First-principles data

formula	symmetry	case	method	result
FeGaIn	Pmmm, no. 47	collinear AFM, moments changing sign from one (001) plane to the next	GGA-PBEsol	volume 16.9 Å³/atom
ZnGeH₆	R-3, no. 148	-	GGA-PBEsol	formation energy 0.29 eV/atom
Ag4Cl2IBr	I-4	-	GFN1-xTB (tight binding)	hole mass (harmonic mean over directions) 1.261 m_e
CoNi4Al5	P3m1	-	GGA-PBEsol	volume 12.5 Å³/atom
Mo₂SSe₂Te	P3m1, no. 156	+3% (0001) biaxial strain	HSE03	computed smallest direct gap 0.545 eV
Cu₂GaAlSe₄	Aem2, no. 39	fixed Cu₂InAlSe₄ cell	HSE	computed smallest direct gap 0.677 eV
CsCl-type CaHg	Pm-3m	-	HSE	bulk modulus 38 GPa
Ti₅Li₃	P4/mmm, no. 123	-	r²SCAN	volume 18.2 Å³/atom